Calculated properties

At the a mean-field microkinetic model on r2SCAN+rVV10//rev-vdW-DF2 (worse than guessing on published processes) level, the thermal ALD cycle Ru(acac)3 → Al(CH3)2Cl → H2 for RuAl on the Al-terminated (100) face of RuAl (doses: 10 Pa for 2 s then 100 Pa for 10 s then 100 Pa for 10 s, with 5 s purges, acac: acetylacetonate) (remark: this model missed its lab check; the model has no sink for the precursor's carbon, so any that stays limits growth; saturation is unsure, as dense layers rebuild the surface; the cycles deposit an excess of the co-reactant's metal, with solid Al2O3 favoured; the co-reactant alone keeps depositing its own metal) shows a net growth per cycle of aluminum at a deposition temperature of 300 °C of 1.2 atoms/nm², a net growth per cycle of ruthenium at a deposition temperature of 300 °C of 0.00 atoms/nm², a net growth per cycle of aluminum at a deposition temperature of 400 °C of 98 atoms/nm² and a net growth per cycle of ruthenium at a deposition temperature of 400 °C of 0.11 atoms/nm².

At the a mean-field microkinetic model on RPBE//rev-vdW-DF2 (worse than guessing on published processes) level, thermal ALD of Al3Ti on Al-terminated Al3Ti(110) from Ti(N(CH3)2)3Cp, then Al(CH3)3 (doses: 10 Pa for 2 s then 100 Pa for 10 s, with 5 s purges) (remark: this model missed its lab check; the model has no sink for the precursor's carbon, so any that stays limits growth; saturation is unsure, as dense layers rebuild the surface; no growth of Al3Ti, with solid C favoured; that may be false, as this functional puts deposition too far uphill; the co-reactant alone keeps depositing its own metal; not yet steady) shows a net growth per cycle of aluminum at a deposition temperature of 300 °C of 0.45 atoms/nm² and a net growth per cycle of titanium at a deposition temperature of 300 °C of 0.00 atoms/nm².

According to a mean-field microkinetic model on r2SCAN+rVV10//rev-vdW-DF2 (worse than guessing on published processes), thermal ALD of Al3Sc on Al/Sc-terminated Al3Sc(111) using ScI3 and then AlH(CH3)2 (doses: 10 Pa for 2 s then 100 Pa for 10 s, with 5 s purges) (remark: this model missed its lab check; saturation is unsure, as dense layers rebuild the surface; no growth of Al3Sc, with solid Al4C3 favoured; that may be false, as this functional puts deposition too far uphill) has a net growth per cycle of aluminum at a deposition temperature of 100 °C of 0.00 atoms/nm² and a net growth per cycle of scandium at a deposition temperature of 100 °C of 0.00 atoms/nm².

At the a mean-field microkinetic model on RPBE//rev-vdW-DF2 (worse than guessing on published processes) level, thermal ALD of TiAl on Al-terminated γ-TiAl(110) from Ti(CH3CH(CH3)O)4, then Al(CH3CH(CH2)CH3)3 (doses: 10 Pa for 2 s then 100 Pa for 10 s, with 5 s purges) (remark: this model missed its lab check; the model has no sink for the precursor's carbon, so any that stays limits growth; saturation is unsure, as dense layers rebuild the surface; no growth of TiAl; that may be false, as this functional puts deposition too far uphill) shows a net growth per cycle of aluminum at a deposition temperature of 100 °C of 0.00 atoms/nm², a net growth per cycle of titanium at a deposition temperature of 100 °C of 0.00 atoms/nm², a net growth per cycle of aluminum at a deposition temperature of 200 °C of 0.00 atoms/nm², a net growth per cycle of titanium at a deposition temperature of 200 °C of 0.00 atoms/nm², a net growth per cycle of aluminum at a deposition temperature of 300 °C of 0.00 atoms/nm² and a net growth per cycle of titanium at a deposition temperature of 300 °C of 0.00 atoms/nm².